Computed values

At the hybrid DFT (HSE06) level, Li2UW2O10 [P-1] shows a calculated energy band gap of 4.59 eV.